First-principles data

We ran GGA-PBEsol on a PtCu5(10-10) slab (P-3m1) (9.1 Å film) and found that its density of states within about 0.2 eV of the Fermi energy is 0.387 states/eV per atom.